Q: What does PBEsol on HSE06 geometries give for the Hg_In defect in bixbyite In2O3 (charge 0, spin 1/2, on the In site with 6 O at a mean 2.19 Å, about C2 symmetry, nucleus: Hg with 4 O at 2.13 to 2.25 Å, part of the defect, 2.13 Å from the atom with the most spin) (remark: the isotropic part lacks core polarization)?
A: The ¹⁹⁹Hg isotropic hyperfine coupling constant A_iso is -1038 MHz and the anisotropic ¹⁹⁹Hg hyperfine constant b (A∥ = a + 2b) is -127 MHz.

Task: estimate the DD-PBE0 on HSE06 geometries result for Hg on Al's site in α-Al2O3 [R-3c] (charge 0, spin 1/2, about C1 symmetry, nucleus: Hg with 6 O at 2.05 to 2.31 Å, part of the defect, 2.2 Å from the atom with the most spin) (remark: the isotropic part lacks core polarization).
Answer: ¹⁹⁹Hg isotropic hyperfine coupling constant A_iso -1632 MHz and anisotropic ¹⁹⁹Hg hyperfine constant b (A∥ = a + 2b) 146 MHz

Q: What does PBEsol on HSE06 geometries give for the Hg_Sn defect in cassiterite (SnO2) (charge 0, spin 1, about D2h symmetry, nucleus: Hg with 6 O at 2.13 to 2.17 Å, part of the defect and with the most spin) (remark: the isotropic part lacks core polarization)?
A: The ¹⁹⁹Hg isotropic hyperfine coupling constant A_iso is -588 MHz and the anisotropic ¹⁹⁹Hg hyperfine constant b (A∥ = a + 2b) is -14.5 MHz.